Y2LuF3Br6 (C2/m) / rVV10 / V/N 28.0 Å³ per atom
Sr2TiZrO6 (C2/m) / HSE06 / computed band gap 4.20 eV
MgIn2O4 (R3m) / r2SCAN / lowest zone-center optical phonon frequency (negative if imaginary) 96.04 cm-1 / Tr(κL)/3 at 300 K 16.32 W/m-K / lattice thermal conductivity perpendicular to the c axis at 300 K 17.20 W/m-K / lattice thermal conductivity in the c direction at 300 K 14.54 W/m-K / isotopically pure lattice thermal conductivity κ_pure at 300 K, averaged over x, y and z 16.36 W/m-K
CsLiCdO2 (C2/m) / vdW-DF3-opt1 / computed lowest direct bandgap 1.730 eV
Fe2Pd4CuPt (Cmmm) / MACE-MPA-0 (machine-learned potential) / K0 180 GPa
Li2AgSn (F-43m) / PET-OMAD-S (machine-learned potential) / shear modulus (VRH average) 22.21 GPa / Hill-averaged Young's modulus 58.35 GPa / C11 61.35 GPa / C12 47.50 GPa / C44 45.91 GPa / νH 0.313
Y4Ga3Si (Cm) / PBEsol (remark: doubtful: it relaxed to a cell whose proportions differ from the given one's by over 8%) / computed band gap 0.00 eV
RbAcS2 (P6_3/mmc) / HSE06 / V/N 33.0 Å³ per atom
ordered Mg0.25Hg0.25Zn0.5Se (I-42m) / AM05 / V/N 25.8 Å³ per atom
Nb2Pd (Fmmm), under biaxial strain of -1% in the (100) plane / r2SCAN+rVV10 / DOS within ~0.2 eV of EF 0.660 states/eV per atom / average electron speed at the Fermi level 5.302 10⁵ m/s / strain energy per atom 1.725 meV/atom / mean in-plane stress σ∥ (positive = tensile) -1.633 GPa
RuIr3Ga4 (Im-3m) / PET-OMAD-S (machine-learned potential) / V/N 13.6 Å³ per atom
YScInAl (P4mm) / PBEsol / E_form -0.47 eV per atom
Rb2AsCl5 (I4mm) / r2SCAN / static εr 7.2
Ga5B3P8 (R3m), lattice parameters set to Ga5B3As8 values / HSE06 / computed lowest direct bandgap 1.420 eV
RbScO2 (P6_3/mmc), under an applied pressure of 6 GPa / evGW0@PBEsol / computed band gap 5.84 eV
Rb2Na2HfTe4 (C222) / r2SCAN+D3(BJ) / hole conductivity effective mass (directional harmonic mean) 0.866 m₀